{"formula": "InGaZnO4 (amorphous, quench rate = 270 K/ps)", "case": "11 O atoms (those within 4 Å of the defect) at interstitial H (charge -1; as H on metal; nearest metals Zn at 1.6 Å, In at 1.8 Å, Ga at 2.5 Å, Zn at 3.0 Å and In at 3.2 Å)", "xc": "r²SCAN", "remark": "not checked against measurements; a learned potential made the glass; usually not the lowest form at this charge; without the cell's charged background, about 0.2 eV higher per unit of positive charge", "mean O 1s binding energy shift in the initial-state approximation, relative to the same atoms without the defect [eV]": -0.17}
{"formula": "amorphous In-Ga-Zn oxide (In:Ga:Zn = 3:1:2)", "case": "12 O atoms (those within 4 Å of the defect) at an O vacancy holding one H (charge +1; as H on metal; the missing O was bonded to 2 In and 1 Ga; nearest metals In at 2.0 Å, In at 2.4 Å, Ga at 2.4 Å, Ga at 3.2 Å and Zn at 3.5 Å)", "xc": "r²SCAN", "remark": "not checked against measurements; a learned potential made the glass; without the cell's charged background, about 0.2 eV higher per unit of positive charge", "mean O 1s binding energy shift in the initial-state approximation, relative to the same atoms without the defect [eV]": 0.07}
{"formula": "In2O3 with an amorphous structure", "case": "19 O atoms (those within 4 Å of the defect) at an O vacancy holding one H (charge -1; as H on metal; the missing O was bonded to 3 In; nearest metals In at 1.4 Å, In at 1.9 Å, In at 2.3 Å, In at 3.1 Å and In at 3.8 Å)", "xc": "r²SCAN", "remark": "not checked against measurements; a learned potential made the glass; metals trap two of the electrons, and in HSE06 such forms are almost never as stable as charge +1; without the cell's charged background, about 0.2 eV higher per unit of positive charge", "mean O 1s binding energy shift in the initial-state approximation, relative to the same atoms without the defect [eV]": -0.07}
{"formula": "amorphous In-Ga-Zn-O (In:Ga:Zn = 4:2:3)", "case": "11 O atoms (those within 4 Å of the defect) at an O vacancy (charge +2; the missing O was bonded to 2 In, 1 Ga and 1 Zn; nearest metals Ga at 2.1 Å, In at 2.4 Å, In at 2.5 Å, Zn at 2.7 Å and In at 3.0 Å)", "xc": "r²SCAN", "remark": "not checked against measurements; a learned potential made the glass; without the cell's charged background, about 0.2 eV higher per unit of positive charge", "mean O 1s binding energy shift in the initial-state approximation, relative to the same atoms without the defect [eV]": 0.37}
{"formula": "amorphous In-Ga-Zn-O (In:Ga:Zn = 3:2:1)", "case": "14 O atoms (those within 4 Å of the defect) at interstitial H (charge -1; as H on metal; nearest metals Ga at 1.8 Å, In at 2.0 Å, Zn at 2.4 Å, In at 2.5 Å and Ga at 2.8 Å)", "xc": "r²SCAN", "remark": "not checked against measurements; a learned potential made the glass; usually not the lowest form at this charge; includes a lasting rearrangement of the glass; without the cell's charged background, about 0.2 eV higher per unit of positive charge", "mean O 1s binding energy shift in the initial-state approximation, relative to the same atoms without the defect [eV]": -0.06}
{"formula": "amorphous In-Ga-Zn-O (In:Ga:Zn = 2:1:1)", "case": "10 non-hydroxyl O atoms (those within 4 Å of the defect) at interstitial H (charge -1; as a hydroxyl; nearest metals Ga at 2.3 Å, Ga at 2.4 Å, Zn at 2.6 Å, Zn at 2.6 Å and Zn at 2.6 Å)", "xc": "r²SCAN", "remark": "not checked against measurements; a learned potential made the glass; it may ionize in a larger cell; metals trap two of the electrons, and in HSE06 such forms are almost never as stable as charge +1; without the cell's charged background, about 0.2 eV higher per unit of positive charge", "mean O 1s binding energy shift in the initial-state approximation, relative to the same atoms without the defect [eV]": -0.03}
{"formula": "amorphous In-Ga-Zn oxide (In:Ga:Zn = 4:1:1)", "case": "12 O atoms (those within 4 Å of the defect) at an O vacancy holding one H (charge -1; as H on metal; the missing O was bonded to 4 In; nearest metals In at 1.8 Å, In at 2.0 Å, In at 2.6 Å, In at 2.8 Å and In at 3.4 Å)", "xc": "r²SCAN", "remark": "not checked against measurements; a learned potential made the glass; it may ionize in a larger cell; metals trap two of the electrons, and in HSE06 such forms are almost never as stable as charge +1; without the cell's charged background, about 0.2 eV higher per unit of positive charge", "mean O 1s binding energy shift in the initial-state approximation, relative to the same atoms without the defect [eV]": 0.07}
{"formula": "amorphous In-Ga-Zn oxide (In:Ga:Zn = 3:1:1)", "case": "12 O atoms (those within 4 Å of the defect) at an O vacancy holding one H (charge +1; as H on metal; the missing O was bonded to 3 In and 1 Ga; nearest metals Ga at 1.7 Å, In at 2.3 Å, In at 2.6 Å, In at 2.7 Å and In at 3.3 Å)", "xc": "r²SCAN", "remark": "not checked against measurements; a learned potential made the glass; without the cell's charged background, about 0.2 eV higher per unit of positive charge", "mean O 1s binding energy shift in the initial-state approximation, relative to the same atoms without the defect [eV]": -0.04}